formula & space group & system & method & density of states N(E) averaged over approximately E$_{F}$ ± 0.2 eV [states/eV per atom] \\
\hline
(101)-oriented AsAuZr$_{4}$ surface & P4/mcc & 6.3 Å thick film & HSE & 0.771 \\
ZrIr6Al5 & Cmmm & (010) surface, 18.8 Å film & SCAN+rVV10 & 0.436 \\